DFT results

Sn$_{4}$NiPd$_{2}$ [R$\bar{3}$m, #166]
functional: HISS
calculated E$_{g}$: 0.0 eV

Rh$_{2}$CrCa [P4/mmm, #123], under an applied pressure of 9 GPa
functional: DFT-LDA
calculated E$_{g}$: 0.0 eV